Compound; Space group; System; Functional; Remark; Fermi contact hyperfine constant for ¹⁹F [MHz]; Anisotropic ¹⁹F hyperfine constant b (A∥ = a + 2b) [MHz]
4H-silicon carbide; P6_3mc, #186; defect pair of F replacing C and the Si vacancy (F(C)–V(Si)), 4H polytype, charge 0, spin 1/2, on the hexagonal site of C and the quasi-cubic site of Si, about C1 symmetry, nucleus: F with 2 Si at 1.89 to 1.94 Å, part of the defect, 3.48 Å from the atom with the most spin; PBEsol on HSE06 geometries; in a test radical the isotropic part was over 25% off the all-electron value; -5.39; 0.99
IGZO; P2/m, #10; defect pair of F replacing O and N replacing O (F(O)–N(O)), Ga and Zn ordered in rows, charge +1, spin 1/2, on the O site with 2 Ga and 2 Zn at a mean 2.03 Å and the O site with 3 In and 1 Zn at a mean 2.12 Å, about Cs symmetry, nucleus: F with 1 Zn at 2.20 Å and 3 In at 2.29 to 2.30 Å, part of the defect, 2.86 Å from the atom with the most spin; hybrid DFT (HSE06); in a test radical the isotropic part was over 25% off the all-electron value; 18.6; 13.7
monoclinic HfO2; P21/c; interstitial F next to interstitial H, charge +1, spin 1/2, about C1 symmetry, nucleus: F with 2 O at 2.12 to 2.29 Å and 3 Hf at 2.22 to 2.48 Å, part of the defect, 2.12 Å from the atom with the most spin; PBEsol on HSE06 geometries; in a test radical the isotropic part was over 25% off the all-electron value; 260; 168
alpha-quartz silicon dioxide; P3_221, #154; defect pair of C replacing O and F at an interstitial site (C(O)–F(i)), charge 0, spin 1/2, about C1 symmetry, nucleus: F with 1 C at 1.36 Å, part of the defect, 1.36 Å from the atom with the most spin; hybrid DFT (HSE06); in a test radical the isotropic part was over 25% off the all-electron value; 134; 228